Q: What does PET-OMat-S (machine-learned potential) give for Sn substituting for Si in W2Si (I4/mcm) (1 in 8)?
A: The substitution energy is 4.0 eV.